Relaxed structures from a DFT study of these cases:
- N on O's site with added H near the interface of amorphous HfO2 on amorphous In2O3
- N on O's site near the interface of amorphous HfO2 on amorphous In2O3

They can include metastable forms and reference structures, such as a clean host or a free molecule. Learned potentials proposed many of the starting structures, and made any amorphous part.

A periodic cell (Hf40In52O158), relaxed in r2SCAN:
250
Lattice="11 0 0 0 11 0 0 0 26.2338" pbc="T T T"
Hf 5.282 5.469 0.082
O 10.889 4.431 0.222
Hf 7.709 8.173 0.207
O 9.456 7.152 0.263
O 5.763 9.505 0.255
O 1.015 0.792 0.523
O 3.667 6.512 0.516
In 9.728 0.159 0.569
O 7.63 0.883 0.694
In 1.577 5.624 0.775
O 2.653 3.649 0.937
O 2.676 9.645 1.138
In 0.637 2.799 1.325
In 4.27 8.332 1.343
In 5.67 0.402 1.37
O 3.719 1.273 1.582
O 8.671 9.468 1.585
O 9.826 1.847 1.89
In 7.913 2.796 1.93
O 6.583 7.569 1.877
In 10.649 8.392 1.924
O 5.461 4.831 1.952
O 1.278 7.138 2.274
In 2.099 0.142 2.479
O 6.003 2.201 2.539
In 4.109 3.217 2.571
O 0.789 4.517 2.651
O 8.188 4.585 3.083
O 0.28 10.101 3.173
O 1.228 1.873 3.289
In 6.559 6.012 3.312
In 7.437 9.121 3.267
O 5.731 10.356 3.286
O 9.541 7.371 3.419
O 4.129 7.749 3.371
In 10.146 5.369 3.582
In 10.183 1.278 3.939
In 2.396 6.594 3.925
O 8.137 1.756 4.053
O 3.333 4.645 4.069
In 6.143 1.157 4.498
O 4.179 2.194 4.543
In 1.445 3.592 4.512
O 2.723 10.644 4.563
O 6.827 7.64 4.69
O 8.696 9.873 4.728
O 10.241 3.37 4.767
In 4.327 9.205 4.875
O 0.842 5.637 5.109
In 8.133 3.681 5.208
O 6.33 5.106 5.212
In 0.908 9.695 5.185
In 9.014 7.76 5.432
O 2.367 8.081 5.484
O 9.056 5.65 5.623
In 4.686 3.917 5.717
O 10.765 0.507 5.79
O 6.531 2.609 6.03
O 5.151 10.897 6.01
In 3.247 1.075 6.142
O 1.813 2.735 6.398
In 6.136 6.716 6.645
O 10.646 8.798 6.613
In 9.05 10.471 6.681
In 10.707 4.999 6.79
O 4.772 8.344 6.865
O 4.235 5.556 6.973
O 7.869 8.448 7.072
In 2.896 7.096 7.272
O 4.218 2.635 7.44
O 2.001 0.035 7.611
In 0.339 1.649 7.567
O 9.992 3.233 7.659
O 7.54 0.45 7.774
In 5.953 9.888 7.801
O 1.507 5.388 7.949
In 6.169 2.023 8.067
In 2.818 3.836 8.43
O 9.647 5.923 8.423
O 10.136 0.015 8.467
O 7.087 3.77 8.595
In 0.585 9.492 8.626
O 6.464 6.677 8.756
In 8.441 7.583 8.921
O 1.953 7.92 8.874
O 4.945 0.443 8.962
O 1.569 2.294 9.306
In 9.052 4.033 9.417
O 7.192 9.403 9.445
In 2.844 0.546 9.593
In 0.593 6.372 9.628
O 10.349 8.157 9.81
In 8.494 0.244 9.879
O 3.974 4.643 9.933
In 6 4.941 9.917
O 4.256 9.223 10.433
O 1.428 10.244 10.435
O 9.524 2.148 10.462
O 10.706 4.801 10.63
In 5.985 8.075 10.681
O 7.002 1.383 10.878
In 5.379 0.116 11.146
In 0.419 2.788 11.119
O 7.988 7.3 11.062
O 7.697 4.351 11.188
In 2.46 8.678 11.323
O 3.635 1.13 11.453
O 1.748 6.695 11.501
O 5.517 6.246 11.603
O 9.264 10.349 11.594
In 9.671 8.33 11.806
O 1.996 3.942 11.875
In 3.565 5.365 11.957
O 6.479 9.615 12.011
In 8.235 2.546 12.248
In 7.732 5.867 12.597
O 0.899 1.46 12.79
In 0.339 5.331 12.822
O 10.171 3.576 12.93
In 2.942 2.361 13.04
O 4.52 3.742 13.044
O 9.635 6.68 13.156
In 10.439 10.963 13.155
O 2.858 8.955 13.345
O 10.927 8.98 13.389
O 9.188 1.434 13.906
O 6.994 2.835 13.947
In 6.854 9.565 13.928
O 3.64 6.196 13.994
O 1.484 3.843 14.366
O 6.982 5.415 14.422
O 4.941 10.091 14.461
Hf 0.035 2.527 14.6
O 3.33 1.166 14.726
Hf 5.483 4.003 14.739
O 0.706 6.29 14.739
In 2.131 10.428 14.661
O 6.003 7.757 14.816
Hf 4.06 8.138 14.786
O 8.532 8.846 14.912
Hf 10.46 7.86 15.125
O 7.089 0.203 15.249
O 0.375 0.416 15.174
Hf 2.396 5.381 15.48
Hf 7.945 2.033 15.588
O 9.56 3.485 15.632
O 1.173 8.772 15.706
O 3.613 3.77 15.871
Hf 4.86 0.405 16.028
O 5.893 2.46 16.197
O 9.16 6.349 16.172
Hf 7.128 6.707 16.152
O 3.522 9.66 16.31
O 3.297 7.062 16.39
O 5.731 5.246 16.538
O 0.838 2.382 16.615
O 9.204 0.733 16.656
Hf 8.163 9.983 16.657
O 9.934 8.986 17.005
Hf 9.318 4.623 17.267
Hf 0.114 0.685 17.396
O 1.771 4.921 17.366
O 7.095 8.322 17.355
Hf 2.232 8.45 17.417
Hf 2.595 2.955 17.541
O 7.977 3.108 17.493
O 6.189 10.733 17.484
O 3.521 0.976 17.571
Hf 6.21 3.922 17.929
O 0.684 7.266 18.104
O 7.598 5.556 18.183
O 1.185 10.122 18.184
O 4.405 3.283 18.495
O 10.572 4.331 18.746
O 8.444 10.055 18.825
O 1.452 1.53 18.937
O 10.03 1.405 19.024
Hf 10.225 8.546 18.989
Hf 6.433 9.568 19.063
O 3.167 8.89 19.244
Hf 1.235 5.654 19.288
Hf 2.876 0.033 19.357
O 5.772 7.75 19.517
O 2.11 3.726 19.572
O 3.17 6.089 19.631
O 9.007 7.196 19.795
O 4.899 10.649 19.886
O 6.102 4.403 20.026
Hf 0.194 2.803 20.067
Hf 7.114 6.32 20.159
Hf 8.88 0.454 20.402
Hf 4.049 3.569 20.443
O 10.449 9.903 20.448
O 7.157 1.7 20.554
O 0.448 7.454 20.598
Hf 3.982 7.51 20.605
O 3.611 1.601 20.771
O 7.112 10.15 21.019
O 0.282 4.873 21.109
O 1.939 10.609 21.229
O 9.531 2.386 21.282
O 8.409 5.072 21.252
Hf 5.579 0.688 21.492
O 5.456 6.492 21.617
Hf 7.427 3.399 21.756
Hf 9.845 6.498 21.8
Hf 0.845 9.031 21.842
O 1.039 2.37 21.94
O 3.153 4.604 21.908
O 7.778 7.522 21.941
O 5.342 2.788 22.083
O 2.738 7.879 22.159
O 9.187 0.075 22.38
O 9.969 8.458 22.678
O 4.224 10.823 22.703
Hf 2.446 0.982 22.768
Hf 1.262 4.382 22.937
Hf 7.978 9.473 22.854
Hf 10.191 1.684 23.217
O 6.481 4.653 23.231
O 0.464 6.348 23.227
O 8.174 2.677 23.441
Hf 6.591 6.66 23.415
O 6.721 0.219 23.49
Hf 4.409 4.301 23.503
O 0.763 0.445 23.726
O 6.143 8.702 23.668
O 2.961 2.729 23.76
O 10.68 3.572 23.873
O 8.967 6.238 23.865
O 1.141 8.886 23.908
O 4.643 6.273 24.173
Hf 2.616 7.199 24.153
O 2.49 5.141 24.366
Hf 5.001 10.231 24.51
Hf 10.412 7.779 24.71
O 3.091 0.355 24.818
O 8.559 9.013 24.792
O 9.318 1.074 24.988
Hf 7.368 1.702 25.029
O 3.507 8.835 24.995
In 9.307 4.606 25.165
O 4.893 3.758 25.424
O 5.416 1.078 25.521
O 6.808 6.547 25.572
Hf 1.74 10.062 25.564
O 1.177 7.173 25.651
In 3.458 2.172 25.825
O 7.792 3.502 26.099
O 10.861 9.432 26.228

A periodic cell (HHf40In52NO157, charge +4, net moment 2 μB), relaxed in r2SCAN:
251
Lattice="11 0 0 0 11 0 0 0 26.2338" pbc="T T T"
Hf 5.255 5.431 0.135
O 10.957 4.462 0.2
O 9.485 7.175 0.32
Hf 7.724 8.176 0.255
O 5.777 9.486 0.271
O 1.055 0.8 0.542
In 9.749 0.2 0.603
O 3.677 6.498 0.648
O 7.649 0.898 0.728
In 1.596 5.655 0.794
O 2.697 3.656 0.981
O 2.643 9.599 1.174
In 0.675 2.826 1.32
In 5.707 0.386 1.407
In 4.299 8.358 1.381
O 3.753 1.249 1.593
O 8.684 9.509 1.613
O 9.864 1.907 1.869
In 7.936 2.879 1.945
In 10.643 8.467 1.921
O 5.545 4.803 1.991
O 6.657 7.624 1.972
O 1.132 7.093 2.37
In 2.11 0.166 2.464
O 6.061 2.163 2.576
In 4.173 3.168 2.591
O 0.759 4.524 2.672
O 8.283 4.742 3.087
O 0.24 10.174 3.179
O 1.264 1.9 3.318
In 6.566 6.065 3.346
In 7.522 9.136 3.345
O 5.719 10.305 3.305
O 4.198 7.73 3.417
In 10.226 5.582 3.575
O 9.533 7.632 3.601
In 2.452 6.616 3.904
In 10.23 1.397 3.952
O 8.236 1.996 3.971
O 3.375 4.65 4.069
In 6.382 1.042 4.525
O 4.269 2.156 4.543
In 1.482 3.645 4.496
O 2.744 10.653 4.575
O 6.887 7.675 4.835
O 10.329 3.444 4.946
In 4.392 9.252 4.886
O 8.149 10.431 4.858
In 8.174 3.786 5.144
O 0.893 5.717 5.121
In 0.913 9.705 5.125
O 6.331 5.136 5.239
O 2.379 8.129 5.462
In 8.964 7.753 5.619
In 4.731 3.878 5.662
O 9.086 5.695 5.672
O 10.789 0.532 5.799
O 6.639 2.608 5.992
In 3.296 1.085 6.103
O 5.199 10.915 6.111
O 1.881 2.793 6.406
O 10.606 8.881 6.579
In 10.74 4.946 6.747
In 6.062 6.689 6.686
In 9.046 10.6 6.708
O 4.771 8.343 6.925
O 4.2 5.494 7.017
In 2.871 7.094 7.183
O 7.917 8.664 7.233
O 4.262 2.625 7.418
In 0.406 1.704 7.534
O 2.045 0.094 7.699
O 10.086 3.268 7.796
O 1.512 5.456 7.942
In 6 9.897 7.887
O 7.603 0.5 7.985
In 6.201 2.04 7.953
In 2.901 3.926 8.322
O 9.656 5.956 8.428
O 10.197 0.084 8.523
In 0.592 9.56 8.547
O 7.074 3.739 8.689
O 6.499 6.718 8.792
O 1.973 8.007 8.809
In 8.469 7.614 8.969
O 5.029 0.526 9.054
O 1.627 2.413 9.297
In 9.027 4.088 9.422
In 2.897 0.721 9.598
In 0.578 6.366 9.592
O 7.172 9.527 9.714
O 10.399 8.195 9.806
In 5.986 4.965 9.934
In 8.604 0.287 9.966
O 3.985 4.591 9.965
O 4.437 9.248 10.407
O 9.459 2.209 10.497
O 1.476 10.262 10.512
O 10.654 4.89 10.708
In 6.069 8.059 10.802
In 2.602 8.518 10.835
In 0.443 2.905 11.02
In 5.425 0.094 11.141
O 8.01 7.293 11.118
O 7.666 4.407 11.244
O 1.922 6.688 11.377
O 3.709 1.144 11.473
O 7.252 0.942 11.604
O 5.497 6.26 11.663
O 9.474 10.279 11.729
In 9.751 8.165 11.821
O 1.95 4.053 12.024
In 3.593 5.311 11.982
In 8.299 2.705 12.341
O 1.023 1.569 12.525
O 6.32 9.526 12.541
In 0.498 10.598 12.472
In 7.667 5.877 12.713
In 0.297 5.246 12.868
O 10.203 3.481 12.961
O 2.989 9.61 12.961
In 2.976 2.318 13.112
O 4.56 3.669 13.062
O 0.267 8.637 13.144
O 9.607 6.587 13.232
H 5.73 9.303 13.276
In 8.045 10.618 13.319
N 3.699 8.699 13.394
O 9.056 1.383 13.886
O 7.133 3.255 14.1
O 3.867 5.911 14.293
O 0.408 0.149 14.524
Hf 10.986 2.21 14.504
O 1.484 3.549 14.496
O 6.745 5.819 14.508
O 3.631 0.931 14.646
O 0.791 6.216 14.66
O 8.79 9.076 14.684
Hf 5.381 4.176 14.802
Hf 10.604 7.893 14.969
O 6.908 0.244 15.08
Hf 4.311 7.758 15.25
Hf 2.295 5.152 15.546
In 2.105 10.696 15.545
Hf 7.922 2.114 15.61
O 9.723 3.321 15.714
O 6.153 8.171 15.664
O 1.343 8.621 15.671
O 3.599 3.646 15.956
O 3.849 9.582 16.065
Hf 4.977 0.548 16.151
O 9.276 6.332 16.173
O 5.891 2.468 16.253
Hf 7.26 6.66 16.4
O 9.139 0.7 16.53
O 0.957 1.714 16.49
Hf 8.109 9.938 16.455
O 5.696 5.286 16.656
O 3.219 6.864 16.651
O 10.134 9.384 16.988
Hf 9.425 4.557 17.263
O 1.51 4.684 17.326
O 6.247 10.513 17.389
O 7.976 3.142 17.462
O 3.624 0.968 17.583
Hf 2.499 2.83 17.635
Hf 2.089 8.251 17.558
Hf 10.876 0.431 17.654
O 7.831 8.233 17.66
O 1.607 10.252 17.74
Hf 6.187 3.914 17.994
O 0.494 7.224 18.14
O 7.643 5.52 18.215
O 4.332 3.281 18.504
Hf 9.84 8.448 18.828
O 8.434 10.238 18.816
O 10.499 4.279 18.862
O 1.383 1.425 19.008
O 9.93 1.478 19.068
Hf 6.508 9.527 19.099
O 3.028 8.857 19.303
Hf 1.114 5.598 19.434
O 5.761 7.701 19.397
Hf 2.885 10.964 19.411
O 3.041 6.125 19.54
O 2.063 3.674 19.608
O 4.92 10.577 19.846
O 8.941 7.098 19.945
O 6.046 4.373 20.048
O 10.596 9.77 20.088
Hf 0.166 2.755 20.178
Hf 7.063 6.277 20.258
Hf 8.785 0.505 20.445
Hf 4.027 3.497 20.483
O 7.108 1.687 20.562
Hf 3.958 7.449 20.581
O 0.439 7.23 20.676
O 3.621 1.528 20.757
O 7.113 10.112 21.029
O 0.257 4.746 21.204
O 1.906 10.571 21.242
O 8.364 5.007 21.304
O 9.49 2.349 21.355
Hf 5.549 0.629 21.526
O 5.428 6.517 21.614
Hf 0.828 8.917 21.739
Hf 7.389 3.359 21.835
O 3.144 4.583 21.914
Hf 9.809 6.411 21.88
O 1.024 2.283 21.995
O 7.734 7.476 22.015
O 5.307 2.729 22.121
O 2.717 7.828 22.117
O 9.288 10.953 22.312
O 9.973 8.403 22.624
O 4.198 10.757 22.705
Hf 2.415 0.913 22.831
Hf 7.978 9.429 22.883
Hf 1.263 4.301 23.036
O 6.433 4.645 23.23
Hf 10.172 1.608 23.275
O 0.436 6.267 23.319
O 6.716 0.196 23.456
O 8.16 2.65 23.491
Hf 4.383 4.274 23.545
Hf 6.57 6.647 23.511
O 6.138 8.681 23.7
O 0.763 0.424 23.839
O 2.909 2.709 23.785
O 1.13 8.86 23.848
O 10.672 3.484 23.931
O 8.938 6.211 23.923
Hf 2.602 7.188 24.135
O 4.626 6.254 24.207
O 2.5 5.126 24.414
Hf 4.999 10.202 24.533
Hf 10.424 7.766 24.723
O 3.107 0.32 24.84
O 8.567 8.952 24.789
O 9.264 0.965 24.974
O 3.501 8.805 24.994
Hf 7.346 1.686 25.08
In 9.334 4.583 25.2
O 4.897 3.718 25.447
O 5.422 1.036 25.534
Hf 1.733 10.015 25.558
O 6.774 6.547 25.656
O 1.218 7.24 25.684
In 3.446 2.139 25.86
O 7.809 3.496 26.115
O 10.849 9.457 26.216

A periodic cell (HHf40In52NO157, charge +4, net moment 2 μB), relaxed in r2SCAN:
251
Lattice="11 0 0 0 11 0 0 0 26.2338" pbc="T T T"
Hf 5.258 5.428 0.132
O 10.968 4.447 0.194
O 9.491 7.174 0.329
Hf 7.729 8.175 0.261
O 5.784 9.473 0.27
O 1.057 0.779 0.542
In 9.754 0.189 0.596
O 7.656 0.886 0.715
O 3.682 6.492 0.657
In 1.599 5.646 0.793
O 2.703 3.642 0.974
O 2.655 9.576 1.177
In 0.682 2.808 1.316
In 5.716 0.369 1.408
In 4.319 8.345 1.403
O 3.757 1.23 1.589
O 8.68 9.501 1.626
O 9.868 1.891 1.869
In 7.938 2.861 1.939
In 10.634 8.452 1.927
O 5.547 4.78 1.979
O 6.652 7.609 1.979
O 1.109 7.064 2.388
In 2.115 0.142 2.465
O 6.063 2.143 2.578
In 4.175 3.144 2.59
O 0.753 4.498 2.672
O 8.29 4.721 3.079
O 0.241 10.15 3.18
O 1.267 1.872 3.316
In 6.572 6.033 3.337
O 5.711 10.27 3.305
O 4.189 7.696 3.433
In 7.525 9.106 3.368
In 10.224 5.574 3.567
O 9.509 7.629 3.625
In 10.229 1.375 3.949
In 2.448 6.579 3.917
O 8.23 1.972 3.967
O 3.367 4.602 4.065
In 6.38 1.005 4.536
O 4.274 2.097 4.549
In 1.47 3.616 4.496
O 2.737 10.61 4.578
O 6.867 7.635 4.857
In 4.379 9.209 4.907
O 8.104 10.428 4.878
O 10.326 3.404 4.953
In 8.163 3.745 5.142
O 0.877 5.689 5.119
In 0.904 9.664 5.126
O 6.309 5.068 5.202
O 2.376 8.089 5.484
In 4.718 3.813 5.667
O 9.072 5.651 5.657
In 8.954 7.704 5.659
O 10.779 0.498 5.794
O 6.637 2.56 6.028
In 3.278 1.035 6.107
O 5.187 10.86 6.134
O 1.882 2.754 6.4
In 6.015 6.613 6.648
O 10.611 8.844 6.582
In 10.721 4.913 6.742
In 9.045 10.568 6.713
O 4.146 5.439 6.979
O 4.738 8.287 6.98
In 2.823 7.062 7.228
O 7.939 8.68 7.243
O 4.242 2.543 7.448
In 0.392 1.674 7.527
O 2.021 0.045 7.705
O 10.063 3.235 7.784
O 1.489 5.42 7.94
In 6.031 9.828 7.872
O 7.574 0.45 8.02
In 6.161 1.969 7.991
In 2.901 3.899 8.317
O 9.627 5.953 8.418
O 10.176 0.057 8.524
In 0.581 9.525 8.569
O 6.561 6.578 8.662
O 7.048 3.611 8.8
O 1.956 7.975 8.904
In 8.381 7.596 9.013
O 4.973 0.363 9.149
O 1.621 2.386 9.272
In 9.016 4.064 9.411
In 2.848 0.668 9.613
In 0.526 6.355 9.56
H 3.911 8.694 9.568
O 7.077 9.398 9.713
O 10.35 8.185 9.819
O 4.002 4.601 9.929
In 6.01 4.995 9.937
In 8.57 0.309 9.959
O 9.509 2.192 10.507
O 4.093 8.923 10.493
O 1.374 10.313 10.558
O 10.646 4.859 10.679
In 0.472 2.915 10.991
In 6.041 8.197 11.136
O 7.705 4.44 11.248
O 7.971 7.301 11.193
In 5.38 0.241 11.279
In 2.132 8.524 11.31
O 1.793 6.544 11.448
O 7.244 1.066 11.538
O 3.627 1.211 11.47
O 5.49 6.27 11.647
O 9.35 10.291 11.736
In 9.713 8.213 11.829
In 3.622 5.295 11.937
O 2.003 4.003 11.991
In 8.342 2.733 12.334
O 6.103 9.723 12.547
In 0.278 10.753 12.52
O 0.979 1.64 12.575
In 0.378 5.285 12.823
In 7.755 5.844 12.756
O 0.441 8.703 12.921
O 10.195 3.579 12.996
In 2.964 2.376 13.142
O 4.598 3.678 13.055
O 3.104 9.819 13.088
O 9.676 6.667 13.258
N 3.545 8.683 13.337
In 7.866 10.63 13.294
O 9.052 1.387 13.857
O 7.181 3.351 14.101
O 3.922 5.948 14.262
Hf 10.988 2.304 14.521
O 1.496 3.633 14.488
O 6.751 5.923 14.502
O 0.369 0.216 14.591
O 0.835 6.267 14.633
O 8.851 9.124 14.631
O 3.622 1.022 14.672
Hf 5.402 4.229 14.787
Hf 10.577 7.862 14.985
O 6.916 0.298 15.098
Hf 4.427 7.819 15.158
In 2.131 10.682 15.431
Hf 2.35 5.23 15.537
Hf 7.931 2.151 15.599
O 1.31 8.656 15.614
O 9.708 3.387 15.709
O 6.232 8.254 15.714
O 3.627 3.702 15.931
O 3.894 9.624 15.967
Hf 4.992 0.578 16.146
O 5.909 2.515 16.232
O 9.326 6.397 16.163
Hf 7.289 6.707 16.411
Hf 8.137 9.966 16.442
O 9.149 0.74 16.52
O 0.951 1.844 16.494
O 5.732 5.33 16.649
O 3.291 6.965 16.565
O 10.147 9.413 16.98
Hf 9.425 4.592 17.28
O 1.597 4.774 17.333
O 6.268 10.544 17.391
O 7.995 3.157 17.474
Hf 2.114 8.302 17.488
Hf 10.915 0.486 17.594
O 3.67 1.008 17.593
Hf 2.524 2.873 17.617
O 7.881 8.262 17.668
O 1.646 10.303 17.659
Hf 6.21 3.947 17.983
O 0.539 7.269 18.117
O 7.684 5.548 18.205
O 4.359 3.325 18.487
O 10.548 4.295 18.827
Hf 9.873 8.48 18.831
O 8.457 10.267 18.803
O 1.417 1.444 18.986
O 9.972 1.486 19.052
Hf 6.54 9.543 19.088
O 3.038 8.88 19.245
Hf 1.162 5.63 19.413
O 5.794 7.712 19.371
Hf 2.912 10.988 19.385
O 2.091 3.693 19.59
O 3.087 6.139 19.553
O 8.957 7.133 19.943
O 4.937 10.56 19.856
O 6.077 4.395 20.042
O 10.599 9.798 20.113
Hf 0.199 2.77 20.161
Hf 7.081 6.303 20.273
Hf 8.827 0.511 20.433
Hf 4.057 3.513 20.47
O 7.138 1.689 20.557
Hf 3.984 7.501 20.559
O 3.658 1.541 20.73
O 0.454 7.261 20.653
O 7.144 10.115 21.022
O 0.287 4.765 21.178
O 1.935 10.58 21.222
O 9.522 2.359 21.341
O 8.4 5.015 21.283
Hf 5.576 0.636 21.519
O 5.44 6.561 21.604
Hf 0.845 8.937 21.739
Hf 7.418 3.369 21.818
O 3.167 4.581 21.906
Hf 9.836 6.423 21.867
O 1.055 2.296 21.977
O 7.756 7.473 22.022
O 5.334 2.737 22.11
O 2.735 7.85 22.1
O 9.3 10.966 22.314
O 9.987 8.412 22.625
O 4.219 10.776 22.703
Hf 2.433 0.917 22.82
Hf 7.997 9.438 22.879
Hf 1.284 4.309 23.016
O 6.45 4.666 23.199
Hf 10.191 1.615 23.266
O 0.47 6.28 23.294
O 6.735 0.201 23.453
O 8.175 2.662 23.484
Hf 4.403 4.273 23.534
Hf 6.577 6.66 23.516
O 6.148 8.692 23.687
O 0.777 0.426 23.816
O 2.936 2.705 23.776
O 1.141 8.861 23.85
O 10.694 3.494 23.911
O 8.972 6.212 23.925
Hf 2.607 7.187 24.118
O 4.637 6.256 24.201
O 2.516 5.125 24.401
Hf 5.005 10.2 24.53
Hf 10.433 7.764 24.723
O 3.11 0.315 24.84
O 8.569 8.946 24.792
O 9.283 0.975 24.969
O 3.511 8.801 24.982
Hf 7.358 1.682 25.068
In 9.347 4.571 25.19
O 4.916 3.717 25.436
O 5.432 1.031 25.533
Hf 1.747 10.004 25.563
O 6.781 6.546 25.656
O 1.228 7.229 25.678
In 3.465 2.134 25.852
O 7.822 3.488 26.109
O 10.856 9.446 26.216

A periodic cell (HHf40In52NO157, charge +4, net moment 2 μB), relaxed in r2SCAN:
251
Lattice="11 0 0 0 11 0 0 0 26.2338" pbc="T T T"
Hf 5.251 5.427 0.133
O 10.967 4.443 0.198
O 9.485 7.163 0.312
Hf 7.728 8.17 0.261
O 5.772 9.479 0.27
O 1.05 0.786 0.545
In 9.753 0.191 0.606
O 3.679 6.498 0.643
O 7.652 0.882 0.725
In 1.598 5.647 0.793
O 2.699 3.649 0.978
O 2.655 9.595 1.167
In 0.678 2.815 1.334
In 5.708 0.377 1.415
In 4.306 8.349 1.403
O 3.751 1.242 1.594
O 8.689 9.493 1.62
O 9.862 1.896 1.879
In 10.65 8.452 1.929
In 7.936 2.871 1.952
O 5.545 4.792 1.981
O 6.655 7.618 1.968
O 1.164 7.097 2.352
In 2.112 0.153 2.471
O 6.062 2.151 2.575
In 4.178 3.155 2.598
O 0.766 4.523 2.678
O 8.284 4.733 3.085
O 0.246 10.16 3.181
O 1.259 1.887 3.321
In 6.567 6.052 3.338
O 5.718 10.294 3.318
O 4.211 7.711 3.431
In 7.524 9.129 3.356
In 10.223 5.555 3.597
O 9.557 7.612 3.611
In 2.458 6.594 3.899
In 10.218 1.381 3.965
O 8.226 1.999 3.979
O 3.379 4.621 4.069
In 1.482 3.628 4.506
In 6.386 1.023 4.552
O 4.288 2.126 4.553
O 2.746 10.639 4.58
O 6.903 7.652 4.824
O 8.169 10.446 4.841
O 10.327 3.436 4.948
In 4.395 9.237 4.912
O 0.906 5.7 5.137
In 0.913 9.695 5.131
In 8.166 3.775 5.157
O 6.324 5.108 5.217
O 2.38 8.114 5.45
In 8.98 7.737 5.629
In 4.738 3.844 5.675
O 9.088 5.678 5.681
O 10.779 0.52 5.811
O 6.644 2.59 6.026
In 3.305 1.063 6.116
O 5.198 10.886 6.157
O 1.888 2.771 6.405
O 10.625 8.869 6.592
In 6.071 6.665 6.66
In 9.029 10.582 6.723
In 10.743 4.943 6.767
O 4.766 8.31 6.932
O 4.188 5.457 7.003
In 2.864 7.059 7.158
O 7.931 8.674 7.208
O 4.259 2.594 7.449
In 0.408 1.697 7.54
O 2.055 0.085 7.713
O 10.093 3.267 7.815
O 7.595 0.47 8.008
In 6.207 2.021 7.998
O 1.506 5.444 7.97
In 5.97 9.852 7.991
In 2.923 3.936 8.329
O 9.668 5.964 8.445
O 10.21 0.08 8.539
In 0.599 9.553 8.555
O 7.052 3.726 8.736
O 6.569 6.657 8.694
O 1.973 7.984 8.779
In 8.444 7.626 8.974
O 5.072 0.535 9.141
O 1.647 2.42 9.294
In 9.007 4.095 9.428
In 2.943 0.741 9.582
In 0.56 6.375 9.612
O 7.298 9.443 9.719
O 10.402 8.203 9.832
In 5.991 5.047 9.931
In 8.607 0.268 9.975
O 3.974 4.685 9.963
O 4.546 9.246 10.278
O 9.487 2.21 10.494
O 1.56 10.22 10.509
In 2.759 8.472 10.708
O 10.631 4.918 10.752
In 0.453 2.949 10.983
O 8.025 7.236 11.148
In 6.16 8.213 11.098
In 5.38 0.127 11.308
O 7.655 4.402 11.259
O 1.877 6.789 11.436
O 3.67 1.209 11.482
O 7.271 0.969 11.558
O 5.5 6.315 11.669
In 9.733 8.164 11.831
O 9.527 10.255 11.787
O 1.942 4.111 12.027
In 3.601 5.358 11.99
In 8.287 2.681 12.323
In 0.569 10.648 12.388
O 1.004 1.639 12.512
O 6.203 9.646 12.622
In 7.707 5.836 12.741
In 0.272 5.21 12.937
O 10.144 3.49 12.992
H 1.118 7.985 12.973
In 2.951 2.382 13.124
O 4.563 3.696 13.057
O 0.38 8.6 13.143
O 2.946 9.866 13.083
N 3.395 8.718 13.224
O 9.623 6.641 13.289
In 7.952 10.585 13.302
O 9.025 1.355 13.887
O 7.126 3.237 14.1
O 3.867 5.958 14.226
O 0.4 0.138 14.435
Hf 10.951 2.197 14.481
O 1.425 3.602 14.503
O 6.776 5.799 14.531
O 3.603 1.028 14.674
O 0.8 6.277 14.671
O 8.83 9.067 14.682
Hf 5.396 4.165 14.798
O 6.913 0.247 15.122
Hf 4.324 7.85 15.081
Hf 10.504 7.853 15.17
Hf 2.322 5.198 15.53
In 2.077 10.729 15.507
Hf 7.916 2.095 15.609
O 9.708 3.315 15.723
O 6.134 8.16 15.662
O 1.296 8.653 15.675
O 3.591 3.667 15.923
O 3.843 9.63 15.956
Hf 4.967 0.542 16.127
O 5.883 2.471 16.247
O 9.275 6.353 16.209
Hf 7.209 6.657 16.419
O 9.163 0.675 16.524
O 0.954 1.681 16.457
O 3.276 6.942 16.528
Hf 8.093 9.937 16.463
O 5.685 5.26 16.663
O 10.109 9.308 16.974
Hf 9.389 4.537 17.275
O 1.563 4.726 17.322
O 6.224 10.497 17.397
O 7.969 3.103 17.483
Hf 2.126 8.256 17.515
O 3.629 0.965 17.582
Hf 2.505 2.836 17.609
Hf 10.881 0.423 17.663
O 7.805 8.226 17.66
O 1.604 10.245 17.734
Hf 6.183 3.892 17.996
O 0.516 7.228 18.083
O 7.634 5.498 18.217
O 4.322 3.275 18.49
O 10.515 4.271 18.825
O 8.447 10.233 18.792
Hf 9.869 8.432 18.857
O 1.385 1.434 18.984
O 9.934 1.485 19.06
Hf 6.518 9.512 19.096
O 3.049 8.868 19.268
Hf 1.125 5.603 19.394
O 5.758 7.689 19.385
Hf 2.897 10.966 19.398
O 3.037 6.155 19.495
O 2.067 3.679 19.588
O 8.907 7.11 19.938
O 4.926 10.559 19.859
O 6.031 4.362 20.05
O 10.588 9.804 20.086
Hf 0.174 2.758 20.169
Hf 7.042 6.269 20.271
Hf 8.798 0.496 20.439
Hf 4.027 3.482 20.476
O 7.114 1.677 20.558
O 0.394 7.267 20.607
Hf 3.953 7.463 20.561
O 3.623 1.519 20.749
O 7.132 10.102 21.02
O 0.263 4.76 21.171
O 1.906 10.568 21.23
O 9.498 2.345 21.347
O 8.37 4.997 21.284
Hf 5.558 0.618 21.529
O 5.412 6.53 21.609
Hf 0.826 8.923 21.737
Hf 7.392 3.351 21.829
O 3.15 4.585 21.892
Hf 9.802 6.411 21.866
O 1.034 2.291 21.98
O 7.729 7.46 22.02
O 5.309 2.719 22.118
O 2.693 7.827 22.089
O 9.287 10.955 22.314
O 9.964 8.403 22.611
O 4.197 10.757 22.705
Hf 2.419 0.913 22.825
Hf 7.978 9.427 22.882
Hf 1.263 4.306 23.011
O 6.432 4.652 23.205
Hf 10.172 1.61 23.273
O 0.449 6.281 23.275
O 6.716 0.19 23.45
O 8.157 2.644 23.487
Hf 4.382 4.272 23.533
Hf 6.561 6.649 23.518
O 6.134 8.682 23.692
O 0.764 0.429 23.828
O 2.914 2.708 23.772
O 1.122 8.863 23.842
O 10.671 3.497 23.908
O 8.954 6.206 23.919
Hf 2.592 7.187 24.119
O 4.62 6.254 24.2
O 2.498 5.124 24.39
Hf 4.996 10.198 24.537
Hf 10.42 7.765 24.717
O 3.104 0.323 24.84
O 8.564 8.947 24.788
O 9.272 0.969 24.976
O 3.492 8.805 24.974
Hf 7.349 1.683 25.085
In 9.341 4.582 25.206
O 4.9 3.718 25.434
O 5.425 1.033 25.536
Hf 1.735 10.015 25.562
O 6.774 6.542 25.652
O 1.212 7.217 25.664
In 3.453 2.138 25.858
O 7.816 3.488 26.115
O 10.851 9.443 26.215
